According to r2SCAN+rVV10, cubic La3Ag3Sb4 (#220) has a mean atoms-in-molecules (AIM) charge on La of 1.58 e, a mean atoms-in-molecules (AIM) charge on Ag of -0.52 e and a mean atoms-in-molecules (AIM) charge on Sb of -0.80 e.